Computed values

AgAuO2 (Cmcm, no. 63)
functional: AM05
electronic density of states near the Fermi level (within about 0.2 eV): 0.062 states/eV per atom

SiO2 (silica) (I4/m, no. 87)
functional: HSE06
calculated Eg: 8.5 eV
expt.: SiO2 (amorphous, fused silica): band gap 9.0 eV (298 K)

AuSnSb2 (Cmmm, no. 65), under 2 GPa
functional: LDA
volume: 24 Å³/atom

AlBr2I (P-1), at 2 GPa
functional: rVV10
volume: 31 Å³/atom

YNiSi (P-6m2, no. 187)
functional: PBEsol
remark: without LO-TO splitting
maximum zone-center phonon frequency (no LO-TO splitting): 343 1/cm

PtAg2Cu (Cmmm, no. 65)
functional: HSE06
ΔHf: 0.0 eV/atom

InAl2P3 (Imm2, no. 44)
functional: GLLB-SC
remark: doubtful
conduction-band effective mass: 0.35 m_e

GaBr2I (P6_3/mmc, no. 194), ε_biax = -1.5% in the (11-20) plane
functional: r2SCAN
mean electronic dielectric constant ε∞: 4.638
polarization-averaged long-wavelength refractive index: 2.154

LiSrBi (P4/nmm)
functional: SOGGA
calculated Eg: 0.5 eV

BaSI (Immm)
functional: evGW0@PBEsol
calculated Eg: 4.2 eV

SrPd (R-3m, no. 166), using the SrCu cell parameters
functional: r2SCAN+SOC
electronic density of states near the Fermi level (within about 0.2 eV): 0.621 states/eV per atom
average vF: 2.986 10⁵ m/s

CsNdS2 (P6_3/mmc, no. 194), +3% (0001) biaxial strain, out-of-plane dimension fixed
functional: PBEsol
maximum local spin moment: 2.928 μ_B
E_strain: 14.27 meV atom⁻¹
mean in-plane stress σ∥ (positive = tensile): 2.570 GPa

ordered NaLi2P0.5Sb0.5 (Pmm2, no. 25)
functional: HISS+SOC
volume: 21 Å³/atom

Rb2InH5 (I4mm, no. 107)
functional: HSE06
min. optical phonon freq. at Γ (imag. as negative): -278.4 1/cm

KIn2F7 (Cmmm, no. 65)
functional: PET-MAD-S 1.6 (machine-learned potential)
K0: 78 GPa

Co2Ni4In2BC (I4/mmm, no. 139), using the Ir2Ni4In2BC cell parameters
functional: optB88-vdW
magnetic moment per atom: 0.2 Bohr magnetons per atom